DFT results

[r2SCAN meta-GGA] La2ScRhO6 (001) in #14, half a plane of La2O2 termination above 2 O, from the bulk band edges: ionization energy = 3.2 eV
[HSE06 hybrid DFT] BaAu2(SO4)4 (100) in #12, 2 O termination above S2O2, from the bulk band edges: ionization energy = 9.9 eV
[HSE06 hybrid DFT] Cu2WO4 (010) in #2, half a plane of O termination above half a plane of O and CuW, from the bulk band edges: ionization energy = 6.8 eV
[HSE06 hybrid DFT] Zn4SeS3 in R3m, (11-20) surface, ending in Zn4SeS3 over Zn4SeS3, from the bulk band edges: ionization energy = 6.3 eV